| compound | symmetry | system | method | remark | result |
|---|---|---|---|---|---|
| reaction MoH2Cp2* → MoH2(cyclo[CCHCHCHCH])(Cp)* + H* on Si-terminated tetragonal MoSi2(112) precovered with 19.4 Mo per nm² | - | supercell area of 1.65 nm² | rev-vdW-DF2 | this method missed its lab check on clean surfaces' barriers; the clean surface's value is doubtful; it binds differently on the clean surface | ΔETS relative to the clean surface (gas-phase reference for both) -3.97 eV |
| orthorhombic HfO2 | No. 29 | C_O-Mg_Hf pair, charge +4, at a 4-fold site of O, C1 symmetry, local vibrational mode: the 3rd highest of 4, mostly of atoms other than the defect's C and Mg | DFT (r2SCAN) | - | kinetic energy distribution (KED) fraction for the more strongly contributing of 2 O atoms located 1.30 Å from the defect C 0.35; kinetic energy distribution (KED) fraction for the more weakly contributing of 2 O atoms located 1.30 Å from the defect C 0.35; fraction of the mode's kinetic energy on one O atom 1.27 Å from the defect C atom 0.29 |